DFT results

Calculations on a Si atom (bonded to 3 N at 1.79 to 2.07 Å; 3.5 Å from the defect's centre; 6.2 Å into the amorphous Si3N4 from the interface) at an N vacancy (charge -3; 4.6 Å into the amorphous Si3N4 from the interface) in a stack of SiO2/Si3N4 interface with HSE06 ΔSCF (remark: atoms' shifts narrowly missed their lab check; one small model of the interface; atoms move off their sites; the frozen core made Si's shifts 12% too large in test molecules; not converged with the cell's size) yield a ΔBE(Si 2p) vs. the interior mean of defect-free amorphous Si3N4 of -3.20 eV.
With r2SCAN, we obtain for an O atom (bonded to 4 In; 2.94 Å from the defect) at an O vacancy holding one H (charge -1; as H on metal; the missing O was bonded to 4 In; nearest metals In at 1.7 Å, In at 1.9 Å, In at 2.2 Å, In at 3.1 Å and In at 3.7 Å) in amorphous In-Ga-Zn-O (In:Ga:Zn = 10:1:1) (remark: such values missed their lab check; a learned potential made the glass; it may ionize in a larger cell; metals trap two of the electrons, and in HSE06 such forms are almost never as stable as charge +1) a ¹⁷O C_Q of -2.81 MHz and a η (EFG) of 0.67.
With PW6B95-D3(BJ)//ωB97X-D3(BJ), we obtain for the vapor-phase ligand metathesis of RhCl(PF3)2 with Zn(C2H5)2 giving Rh(C2H5)(PF3)2 and Zn(C2H5)Cl (remark: not checked against measurements) an enthalpy of activation at 298 K (singlet pathway, from separated reactants) of -71.0 kJ mol⁻¹.
Calculations on the reaction C2H5O* + H2 → EtOH + H* at a full inhibitor layer of ethanol (bound by EtOH + OH* → C2H5O* + H2O; 5.4 per nm²) on amorphous Al2O3 with 7.2 OH per nm² (1.11 nm² cell) with r²SCAN+rVV10 (remark: one patch of a glass that a learned potential made; the reference surface relaxed to a lower form; the slab has a lower form) yield a H-Al distance of the bond formed in the reaction, in the product geometry of 1.69 angstrom.
Calculations on the reaction Ni(Me-amd)* → Ni(CH3NC(CH3)NCH2)* + H* on Ni(111) (Me-amd: N,N'-dimethylacetamidinate) with harmonic transition-state theory on optB88-vdW//rev-vdW-DF2 (remark: the same calculation in rev-vdW-DF2 missed its lab check on barriers) yield a log10 of the forward rate coefficient in s⁻¹ at 200 °C of 6.6, a log10 of the forward rate coefficient in s⁻¹ at 300 °C of 7.7, a log10 of the forward rate coefficient in s⁻¹ at 400 °C of 8.6 and a log10 of the backward rate constant in site⁻¹ s⁻¹ at 300 °C and unit coverages of 5.7.
With r2SCAN, we obtain for wurtzite Ga0.75Sc0.25N doped with 8.33% Y on the cation sites (unstressed, one Ga32Sc12Y4N48 SQS, +P to −P along the lowest unconstrained path located, 48 f.u. switched) (remark: not checked against measurements) a polarisation switching barrier of 73.8 meV per formula unit.
Calculations on the gas-phase reaction Al(N(CH3)2)2F → Al(N(CH3)2)F + N(CH3)2 with ωB97M-V//PBE0-D3(BJ) (remark: not checked against measurements) yield a heat of reaction, ΔH, at 298 K of 390.1 kJ mol⁻¹.
Calculations on interstitial Ni in Ni3Si (space group Pm-3m) with r2SCAN (remark: a host atom left its site as it relaxed; another form has nearly the same energy) yield a defect relaxation volume (216-site supercell) of 19.5 Å³, a minimum interatomic distance between the defect atom and Ni of 2.03 angstrom and a Bader charge on the Ni point-defect atom of -0.73 e.
Calculations on an O atom (bonded to 1 In and 2 Ga; 2.25 Å from the defect) at interstitial H (charge +1; as a hydroxyl; nearest metals Ga at 2.4 Å, Ga at 2.5 Å, Zn at 2.7 Å, Ga at 3.0 Å and Ga at 3.1 Å) in InGaZnO4 (amorphous) with r2SCAN (remark: such values missed their lab check; a learned potential made the glass) yield a ¹⁷O C_Q of 3.58 MHz and a η (EFG) of 0.26.
With LAK on r²SCAN geometries, we obtain for P-4m2 Si3Ge with 7.5×10²⁰ Sb atoms/cm³ occupying 6.25% of the Ge positions (ordered alloy phase, periodic dopants in the neutral charge state, undoped r2SCAN lattice vectors, spin-orbit effects omitted) (remark: not checked against measurements) an electron Fermi energy (EF − Ec) from the unperturbed host band structure at the same carrier concentration of 0.365 eV and a Fermi-level DOS of the undoped crystal in the rigid-band approximation (RBA) at the same electron density n of 4.4e+21 per eV per cm³.
With optB88-vdW//rev-vdW-DF2, we obtain for the AlH* → Al* + H* step on the (110) surface of CoAl with mixed Al/Co termination (remark: the same calculation in rev-vdW-DF2 missed its lab check) an energy barrier for the surface reaction from the adsorbed initial state of 0.23 eV.
With transition-state theory on optB88-vdW//r²SCAN+rVV10, we obtain for the reaction [C5H14NSi]* + Si2Cl6 → Cl* + [C5H14NSi]Si(SiCl3)Cl2* at a full inhibitor layer of (dimethylamino)trimethylsilane (bound by SiMe3(NMe2) → SiC5H14N* + ½ H2; 2.0 per nm²) on bare W(110) (1.48 nm² cell, gas at 10 Pa) (remark: not checked against measurements; an unconfirmed saddle; the product can fall back, so it assumes a further step that takes 1 s; with estimated vibrations) a log10 of the net rate per site in s⁻¹ at 250 °C, ignoring competing reactions of -12.5, a log10 of the net rate per site in s⁻¹ at 400 °C, ignoring competing reactions of -13.0 and a log10 of the net rate per site in s⁻¹ at 550 °C, ignoring competing reactions of -13.2.
With r2SCAN, we obtain for Si3Ge (P-4m2) with B on 2.08% of the Ge sites (2.5×10²⁰ cm⁻³) (ordered alloy, periodic array of neutral dopants, at the undoped r2SCAN lattice, no spin-orbit coupling) (remark: not checked against measurements) an EV − EF of 0.145 eV and a distance of the Fermi level below the bottom of the conduction band of 0.697 eV.
Calculations on a P4mm PbTiO3(001) slab between two RuO2-terminated SrRuO3(001) electrodes held at the same potential (17 cation planes thick, ending in PbO, cubic perovskite SrRuO3 strained to fit the film, abrupt single-domain model, with Ba in place of all the outermost cations at its top interface) with LDA on r²SCAN+rVV10 geometries (remark: not checked against measurements; carriers spilled into the film in r2SCAN+rVV10, so barriers and fields reflect a pinned band edge, not the interface; sensitive to spin; a band edge is near the Fermi level in r2SCAN+rVV10, so carriers may spill into the film; such voltages were far off in lab checks, mostly with the wrong sign) yield a built-in voltage Vbi (top minus bottom electron barrier, D = 0) of -0.02 V.
Calculations on the aqueous process that converts HCl + Al(OH)2(OAl(OH)2(H2O))(H2O) to AlCl(OH)2(H2O) + Al(OH)3(H2O) (pure water as a continuum only, non-dissociated solutes at 1 mol/L) with PBE0-D3(BJ)/SMD//B3LYP-D4 (remark: checked against only a few measurements) yield a ΔrG(25 °C) of 1.4 kJ mol⁻¹.
Calculations on an O vacancy near the interface of amorphous Al2O3 on the (001) surface of bixbyite In2O3 (4.7 Å into the bixbyite In2O3 from interface 1, total charge 0, reaction: the O vacancy + H2 → 2 H on its cations) with r²SCAN + transition-state theory with a kT/h prefactor (remark: one path at one site in one model; an end point may not be fully relaxed; not checked against measurements) yield a log10 kr (s⁻¹, ZPE-corrected, T = 125 °C) of -3.1 and a log10 kr (s⁻¹, ZPE-corrected, T = 400 °C) of 3.7.